First-principles data

compound & space group & method & result \\
\hline
Ca3AlN3 & P21/c & r2SCAN & shear modulus 53 GPa; Young's modulus 136 GPa \\
As1 Ce4 S3 & I4/mmm & r2SCAN+rVV10 & density 6.05 g/cm³; energy above competing phases 0 meV/atom; cohesive energy 5.91 eV/atom; states at Fermi level 0.68 per eV per atom \\